First-principles data

[HSEsol] InSe, freestanding sheet, 2L, θ = 180°, Se-over-hollow registry: theoretical smallest direct gap = 1.677 eV
[PBEsol] ordered ZnSe0.5S0.5 (P3m1), superlattice period 4 + 4: hole mass (harmonic mean over directions) = 0.352 m_e